DFT results

With OFR2, we obtain for a neutral Ir interstitial in Y3IrPdAgIn3 (space group P3) (27-atom cell, from the pure elements) (remark: doubtful: it includes the strain energy of another functional's geometry) a formation energy of 1.10 eV.
Calculations on the (101) surface of WGe2 (space group I4/mmm) (6.1 Å film) with DFT-HSE06 (remark: doubtful: it includes the strain energy of another functional's geometry) yield a surface energy of 1.87 J m⁻².